Computed values

[r2SCAN] vacancy-compensated antipolar Pbca-ZrO2 (6.25 cation% La, 6.25 cation% Al, 3.12% of O sites vacant), zero external stress, random alloy modelled by one Zr28La2Al2O62 SQS (remark: not checked against measurements): short lattice constant of the pseudocubic cell = 5.084 angstrom, bpc (apc ≤ bpc ≤ cpc) = 5.139 angstrom, maximum pseudocubic lattice parameter = 5.227 angstrom
[optB88-vdW//r²SCAN+rVV10] bare (110) face of tungsten, reaction MoO2(acac)2 → C10H13MoO6* + H* (by C-H scission; MoO2(acac)2 = bis(acetylacetonato)dioxomolybdenum) at a full inhibitor layer of aniline (bound by aniline → C6H6N* + ½ H2; 2.0 per nm²), less one molecule per cell,, cell footprint 1.48 nm² (remark: not checked against measurements): energy of the transition state with respect to the separated reactants = -4.98 eV, activation barrier relative to the adsorbed state = 0.30 eV, change in transition-state energy due to the inhibitor (inhibited − uninhibited, most favorable site on each) = 0.20 eV, reaction energy from the separated reactants to the adsorbed products = -5.95 eV
[CCSD(T)//ωB97X-D3(BJ)] the gas-phase dissociative electron attachment e⁻ + SiMe3Br → SiMe3 + Br⁻ (remark: not checked against measurements): 0 K thermochemical threshold energy = 1.04 eV
[PBEsol] wurtzite AlN with 8.33% La on the cation sublattice, the La atoms filling neighboring basal planes in turn, unstrained Al44La4N48 supercell (remark: the same calculation in r2SCAN+rVV10 missed its lab check): ε∞ perpendicular to c = 5.25, ion-clamped dielectric constant parallel to c = 5.24
[ωB97X-D3(BJ)] gaseous MoBr2(CO)2, name: dibromodicarbonylmolybdenum: distance from central Mo to ligand Br = 2.416 angstrom, distance from central Mo to ligand C = 1.958 angstrom, θ(Br–Mo–Br) = 141 degrees, angle between the Mo–Br and Mo–C bonds = 104 degrees, θ(C–Mo–C) = 87 degrees
[HSE06] HfO2/SiO2 bilayer on (001) silicon, Si atom (bonded to 1 O at 1.59 Å and 2 Si at 2.27 to 2.30 Å; 0.0 Å from the defect's centre; 1.0 Å into the Si from the Si/SiO2 interface at the channel's lower face) at a Si dangling bond (backed by two Si and one O) (charge +1; 1.0 Å into the Si from the Si/SiO2 interface at the channel's lower face) in a stack (remark: one small model of the interface): IAO partial charge on Si in the ground state = 0.85 e
[r2SCAN] amorphous oxide with a metal composition of In:Ga:Zn = 3:2:1, In atom (bonded to 5 O and 1 H; to 5 O without the defect; 1.97 Å from the defect) at an O vacancy holding one H (charge +1; as H on metal; the missing O was bonded to 2 In and 2 Ga; nearest metals Ga at 2.1 Å, In at 2.2 Å, In at 2.2 Å, Ga at 2.4 Å and In at 3.5 Å) (remark: not checked against measurements; a learned potential made the glass; without the cell's charged background, about 0.2 eV higher per unit of positive charge; with the core hole its sign may differ): initial-state indium 1s core-electron binding energy minus its mean value in the film without defects = 0.38 eV, initial-state In 1s core-level shift (CLS) from the same atom's binding energy in the pristine structure = 0.41 eV
[r2SCAN] BAs in F-43m, stretched along [100], otherwise unconstrained: relative change in volume ΔV/V0 under 1% tensile strain = 0.6 %, relative change in volume ΔV/V0 under 2.5% tensile strain = 1.6 %, relative change in volume ΔV/V0 under 5% tensile strain = 3.4 %, relative change in volume ΔV/V0 under 7.5% tensile strain = 5.3 %, relative change in volume ΔV/V0 under 10% tensile strain = 7.4 %, relative change in volume ΔV/V0 under 12.5% tensile strain = 9.6 %